First-principles data

1. AgCu$_3$Hf$_4$Ge$_8$ (I$\bar{4}$2m): PET-OMAD-S (machine-learned potential) enthalpy of formation -0.44 eV per atom
2. Sn$_2$VTaSe$_8$ (P$\bar{1}$): MS-B86bl (remark: doubtful: it includes the strain energy of another functional's geometry) enthalpy of formation -0.45 eV per atom